Task: estimate the r2SCAN meta-GGA result for the fcc ruthenium(110) surface (8.0-Å-thick slab).
Answer: average nearest-neighbor distance ⟨dNN⟩ 2.548 angstrom, film thickness (nucleus to nucleus) 6.366 angstrom and minimum distance between any two atoms 2.540 angstrom

Task: estimate the r2SCAN meta-GGA result for the MgPb2S3(10-10) surface (space group No. 164) (13.8-Å-thick slab).
Answer: VBM depth below vacuum 4.89 eV

Task: estimate the r2SCAN meta-GGA result for As substituting for Bi (site 2 of 2) in SrBiO3 (space group C2/c) (1 in 8).
Answer: substitution energy -0.90 eV

Q: What does DFT-LDA give for a nanosheet of SnZnS2 (space group No. 8) (2-layer)?
A: The hole effective mass mh* harmonically averaged over directions is 4.149 m_0.

Q: What does r2SCAN meta-GGA give for the (010) surface of Ti3MoC4 (space group C2/m) (6.1 Å film)?
A: The DOS within ~0.2 eV of EF is 0.458 states/eV per atom.

Q: What does HSE06 hybrid DFT give for the (001) surface of Rb2GeBr2I2 (space group I4/mmm) (9.1 Å film)?
A: The surface energy per unit area is 0.06 J/m².

Task: estimate the HSE06 hybrid DFT result for Be2ZnSe3 (space group No. 9).
Answer: volume per atom 18.9 Å³ per atom

Task: estimate the DFT-LDA result for the (100) surface plane of cobalt monosilicide (CoSi) (space group No. 62) (7.9-Å-thick slab) (remark: doubtful).
Answer: E_vac − EF 5.12 eV
Experimentally, CoSi (P213) has a work function of 4.87 eV (polycrystal).

Task: estimate the SevenNet-l3i5 (machine-learned potential) result for Mo incorporated on the vanadium sublattice in VRu2Si (space group No. 123) (1/8 substitution) (remark: doubtful: it relaxed to a cell whose proportions differ from the given one's by over 8%).
Answer: substitution energy 0.81 eV

Task: estimate the HSE06 hybrid DFT result for the GdCuO3(100) surface (space group No. 62) (9.4-Å-thick slab).
Answer: maximum spin magnetic moment on a single atom 6.942 Bohr magnetons

Task: estimate the r2SCAN+D3(BJ)-ATM result for a nanosheet of triniobium octabromide (Nb3Br8) (space group No. 164) (1 layer thick).
Answer: ΔEf -1.25 eV atom⁻¹

Task: estimate the MACE-MPA-0 (machine-learned potential) result for CoCu3 (space group No. 12) (remark: without LO-TO splitting).
Answer: highest-frequency Γ mode without LO–TO splitting 241 1/cm